DFT results

- La2Mn2CGe2 (C2/m): r2SCAN-L density of electronic states g(E) within roughly 0.4 eV on either side of the Fermi level 0.933 states/eV per atom
- TiClI₂ (No. 40): rVV10 density of electronic states g(E) within roughly 0.4 eV on either side of the Fermi level 0.933 states/eV per atom, spin polarization ratio near the Fermi energy 24.40 %, maximum local spin moment 0.147 μ_B
- orthorhombic Cu2GeSe3 (Imm2): HISS density of electronic states g(E) within roughly 0.4 eV on either side of the Fermi level 0.017 states/eV per atom
- Sr-Mg-Cu compound SrMg₃Cu₈ (No. 156), Mn_Mg center (next to 12 Cu and 4 Mg), 1 in every 9 substituted: DFT-HSE06 density of electronic states g(E) within roughly 0.4 eV on either side of the Fermi level 0.296 states/eV per atom, spin polarization ratio near the Fermi energy -8.95 %, net spin magnetic moment per cell 4.693 μ_B, maximum local spin moment 4.606 μ_B
- Ba6Pt2Au (P-31m): SG4 density of electronic states g(E) within roughly 0.4 eV on either side of the Fermi level 0.671 states/eV per atom
- Mg-Co-Ga compound Mg₂Co₃Ga (No. 166), Fe_Co center, 1 in every 12 substituted: DFT-PBEsol density of electronic states g(E) within roughly 0.4 eV on either side of the Fermi level 0.852 states/eV per atom, spin polarization ratio near the Fermi energy -51.27 %, net spin magnetic moment per cell 15.01 μ_B, maximum local spin moment 2.188 μ_B
- titanium cobalt palladium germanide (Ti₂CoPdGe₂) (No. 38): DFT-r2SCAN density of electronic states g(E) within roughly 0.4 eV on either side of the Fermi level 0.583 states/eV per atom, spin polarization ratio near the Fermi energy -2.32 %, maximum local spin moment 1.452 μ_B
- Cu2HgSnS3Te (Cm), P substituting for S (site 2 of 2), 1 in 12: DFT-PBEsol density of electronic states g(E) within roughly 0.4 eV on either side of the Fermi level 0.278 states/eV per atom
- TaVMo8Si6 (C2), neutral Si vacancy (next to 8 Mo, 1 Ta and 1 V), 32-atom cell: vdW-DF-cx density of electronic states g(E) within roughly 0.4 eV on either side of the Fermi level 0.659 states/eV per atom
- lanthanum yttrium arsenide (La₅YAs₆) (No. 12): DFT (LDA) density of electronic states g(E) within roughly 0.4 eV on either side of the Fermi level 0.160 states/eV per atom
- barium platinum silicide (Ba₂PtSi) (No. 38): DFT-r2SCAN density of electronic states g(E) within roughly 0.4 eV on either side of the Fermi level 0.574 states/eV per atom
- calcium platinum boride (CaPt₃B) (No. 187), Ga_B center, 1 in every 6 substituted: DFT-r2SCAN density of electronic states g(E) within roughly 0.4 eV on either side of the Fermi level 0.238 states/eV per atom